{"formula": "galena (lead sulfide)", "case": "rhenium replacing lead (RePb)", "xc": "DD-RSH-CAM", "remark": "this charge state isn't settled", "nearest-neighbor Re-S distance (charge state +2) [Å]": 2.44, "rhenium displacement from the lattice site in the +2 charge state [Å]": 0.00}